Formula & Symmetry & Case & Method & Result \\
\hline
tetragonal Ti$_{4}$TaIr & P4/mmm & (110) slab, slab: large & RPBE & ΔE_O (RPBE) -3.033 eV \\
C15 ZrMo$_{2}$ & Fd$\bar{3}$m & (111) slab & RPBE & ΔE_O (RPBE) -2.14 eV; ΔE_C (RPBE) 1.20 eV; RPBE adsorption energy of C relative to that of O 3.34 eV \\
TiNb2Mo & Immm & (010) surface & RPBE & ΔE_O (RPBE) -2.63 eV \\
rhombohedral Ti$_{2}$Ta$_{2}$C$_{3}$ & R$\bar{3}$m & (0001) slab, slab: large & RPBE & ΔE_O (RPBE) -2.178 eV \\
orthorhombic Pr$_{2}$Sn$_{3}$Bi & Amm2 & - & RPBE & ΔE_O (RPBE) -1.06 eV; RPBE-calculated adsorption energy E$_{ads}$ for CO -0.59 eV; RPBE ΔΔE_ads (O − CO) -0.47 eV \\
MoSi2-type Au$_{2}$Al & - & (110) slab & RPBE & ΔE_O (RPBE) 0.09 eV \\
orthorhombic thorium sesquiselenide & Pnma & (101) slab & RPBE & ΔE_O (RPBE) -2.751 eV \\
gamma-titanium aluminide & P4/mmm & (110) slab & RPBE & ΔE_O (RPBE) -1.544 eV \\
tetragonal yttrium dicarbide & I4/mmm & (110) slab & RPBE & ΔE_O (RPBE) -0.112 eV \\
NiRhGe & Pnma & (210) surface & RPBE & ΔE_O (RPBE) 0.68 eV; RPBE-calculated adsorption energy E$_{ads}$ for OH 0.08 eV; RPBE ΔΔE_ads (O − OH) 0.59 eV \\
hexagonal tricopper arsenide & P6$_{3}$/mmc & (0001) slab & RPBE & ΔE_O (RPBE) 0.95 eV \\
hexagonal YMgAu & P$\bar{6}$2m & (11$\bar{2}$1) slab & RPBE & ΔE_O (RPBE) -2.99 eV \\